Calculated properties

Q: What does RPBE on rescaled rev-vdW-DF2 geometries give for a single magnesium solute atom on a substitutional site 1.8 Å below the (100) surface of copper (remark: the same calculation in rev-vdW-DF2 missed its lab check on pure metals)?
A: The Mg-for-Cu substitution energy vs. solid magnesium and copper is -0.13 eV and the segregation energy relative to the equivalent site 5.4 Å below the surface (negative if this site is favored) is 0.00 eV.

Q: What does RPBE on rescaled rev-vdW-DF2 geometries give for one substitutional phosphorus atom on the molybdenum sublattice 2.3 Å beneath the Mo/Si-terminated (110) facet of tetragonal-phase MoSi₂ (P relaxes off the site) (remark: the same calculation in rev-vdW-DF2 missed its lab check on pure metals; metastable, as a structure with a displaced host atom lies lower)?
A: The substitutional impurity formation energy (μ_P set by gaseous PH₃ minus 3/2 H₂, μ_Mo by bulk solid Mo) is 3.69 eV and the segregation energy relative to the equivalent site 4.6 Å below the surface (negative if this site is favored) is -1.02 eV.

Task: estimate the r2SCAN+rVV10 on rescaled rev-vdW-DF2 geometries result for a single copper solute atom on a substitutional site 4.3 Å below the (111) surface of rhodium (remark: the same calculation in rev-vdW-DF2 missed its lab check on pure metals; the slab may have a lower magnetic state).
Answer: Cu-for-Rh substitution energy vs. solid copper and rhodium 0.52 eV

Q: What does BEEF-vdW on rescaled rev-vdW-DF2 geometries give for a substitutional tungsten impurity on a host site 0.8 Å below the stepped (101̄5) face of ruthenium (remark: the same calculation in rev-vdW-DF2 missed its lab check on pure metals)?
A: The W-for-Ru substitution energy vs. solid tungsten and ruthenium is -0.20 eV and the segregation energy relative to the equivalent site 3.9 Å below the surface (negative if this site is favored) is 0.14 eV.

Task: estimate the BEEF-vdW on rescaled rev-vdW-DF2 geometries result for substitutional Mg at the Si site 2.5 Å below the Ni/Si-terminated NiSi(111) surface (axes b < a < c) (remark: the same calculation in rev-vdW-DF2 missed its lab check on pure metals).
Answer: Mg-for-Si substitution energy vs. solid magnesium and silicon 0.60 eV and segregation energy relative to the equivalent site 4.9 Å below the surface (negative if this site is favored) 0.04 eV

Task: estimate the BEEF-vdW on rescaled rev-vdW-DF2 geometries result for one Mg atom in Ir(111) (substitutional site, top surface layer) (remark: the same calculation in rev-vdW-DF2 missed its lab check on pure metals).
Answer: Mg-for-Ir substitution energy vs. solid magnesium and iridium -1.36 eV and segregation energy relative to the equivalent site 4.4 Å below the surface (negative if this site is favored) -0.88 eV

Task: estimate the RPBE on rescaled rev-vdW-DF2 geometries result for substitutional Sc at the Ru site 1.3 Å below the Al-terminated RuAl(100) surface (remark: the same calculation in rev-vdW-DF2 missed its lab check on pure metals).
Answer: Sc-for-Ru substitution energy vs. solid scandium and ruthenium 1.07 eV and segregation energy relative to the equivalent site 4.3 Å below the surface (negative if this site is favored) 0.77 eV

Task: estimate the RPBE on rescaled rev-vdW-DF2 geometries result for a single ruthenium solute atom on a substitutional site 4.6 Å below the (100) surface of molybdenum (remark: the same calculation in rev-vdW-DF2 missed its lab check on pure metals).
Answer: Ru-for-Mo substitution energy vs. solid ruthenium and molybdenum 0.39 eV

Task: estimate the BEEF-vdW on rescaled rev-vdW-DF2 geometries result for one hydrogen atom incorporated on the titanium sublattice of C54-type TiSi₂ at 1.8 Å below the silicon-terminated (111) face (axes a < b < c, H sits at the side of the vacancy, whose formation is included) (remark: the same calculation in rev-vdW-DF2 missed its lab check on pure metals; the clean surface is partly reconstructed; metastable, as the impurity lies lower away from the site).
Answer: substitution energy (H taken from gaseous ½ H2, Ti returned to solid Ti) 3.30 eV and segregation energy relative to the equivalent site 4.7 Å below the surface (negative if this site is favored) -0.83 eV

Task: estimate the rev-vdW-DF2 result for S in place of one Ir atom 3.5 Å below the Si-terminated IrSi(011) surface (axes b < a < c) (remark: this method missed its lab check on pure metals; a whole plane shifted sideways, so it may depend on the slab's size).
Answer: substitution energy of S for Ir (S referenced to gas-phase H₂S minus H₂, Ir to solid Ir) 1.87 eV

Task: estimate the rev-vdW-DF2 result for substitutional F at the Si site 4.4 Å below the Co/Si-terminated CoSi(100) surface (remark: this method missed its lab check on pure metals; the clean slab may be magnetic).
Answer: energy to replace one silicon atom with fluorine, referred to gaseous HF less half a molecule of H₂ and to solid silicon 4.37 eV

Q: What does r2SCAN+rVV10 on rescaled rev-vdW-DF2 geometries give for a single Ti_Si defect 4.6 Å beneath the Si-terminated NiSi₂(111) surface (remark: the same calculation in rev-vdW-DF2 missed its lab check on pure metals)?
A: The Ti-for-Si substitution energy vs. solid titanium and silicon is -0.47 eV.